First-principles data

KCuS2 in Cmcm; PET-MAD-S 1.6 (machine-learned potential); lowest ω_opt(Γ) (< 0 if imaginary) 21.93 1/cm
VCoSi in F-43m; r2SCAN; lowest ω_opt(Γ) (< 0 if imaginary) 306.7 1/cm
BaSeS in Cc; PET-OMat-S (machine-learned potential); lowest ω_opt(Γ) (< 0 if imaginary) 49.01 1/cm
FeCu in P4/mmm; PBEsol; lowest ω_opt(Γ) (< 0 if imaginary) 191.2 1/cm
InBP2 in P3m1; MACE-MPA-0 (machine-learned potential); lowest ω_opt(Γ) (< 0 if imaginary) 87.06 1/cm
AgCu6 in C2/m; EAM (force field); lowest ω_opt(Γ) (< 0 if imaginary) 101.4 1/cm
ZrTiSi2 in P21/m; PBEsol; lowest ω_opt(Γ) (< 0 if imaginary) 160.4 1/cm
ScSbSe2Te in R3m; PET-OMAD-S+D3(BJ) (machine-learned potential); lowest ω_opt(Γ) (< 0 if imaginary) 50.44 1/cm
ZrWC2 in P-6m2; PET-OMAD-S (machine-learned potential); lowest ω_opt(Γ) (< 0 if imaginary) 147.9 1/cm
Li4Cl3Br in R-3m; PBEsol; lowest ω_opt(Γ) (< 0 if imaginary) 69.98 1/cm
InGaS3 in R3c; PET-OMAD-S (machine-learned potential); lowest ω_opt(Γ) (< 0 if imaginary) 70.22 1/cm
FeCo2Ni2 in C2/m; MACE-MPA-0 (machine-learned potential); lowest ω_opt(Γ) (< 0 if imaginary) 137.6 1/cm
Ga2AlAsSb2 in I-4m2; SevenNet-0 (machine-learned potential); lowest ω_opt(Γ) (< 0 if imaginary) 32.93 1/cm
W2GeSi3 in Amm2; SevenNet-l3i5 (machine-learned potential); lowest ω_opt(Γ) (< 0 if imaginary) 64.47 1/cm
HfMoN2O2 in C2/m; PET-OMAD-S (machine-learned potential); lowest ω_opt(Γ) (< 0 if imaginary) -117.0 1/cm
ScCu2InO4 in P-3m1; LDA; lowest ω_opt(Γ) (< 0 if imaginary) 45.41 1/cm
ScInO3 in R-3; r2SCAN+rVV10; lowest ω_opt(Γ) (< 0 if imaginary) 144.8 1/cm
Ga2TeSe in P-3m1; PBE+D3(BJ); lowest ω_opt(Γ) (< 0 if imaginary) 19.43 1/cm
TaNbCP in P-6m2; PBEsol; lowest ω_opt(Γ) (< 0 if imaginary) 120.7 1/cm
BaPbSSe in R3m; SevenNet-0 (machine-learned potential); lowest ω_opt(Γ) (< 0 if imaginary) 16.75 1/cm
Sc4InN5 in Immm; PBEsol; lowest ω_opt(Γ) (< 0 if imaginary) 119.5 1/cm
RuCoGaAl in P4mm; SevenNet-0 (machine-learned potential); lowest ω_opt(Γ) (< 0 if imaginary) 109.7 1/cm
In4Se3S in C2/m; PET-OMAD-S+D3(BJ) (machine-learned potential); lowest ω_opt(Γ) (< 0 if imaginary) 21.70 1/cm
RhIrO4 in Cmmm; PBEsol; lowest ω_opt(Γ) (< 0 if imaginary) 156.0 1/cm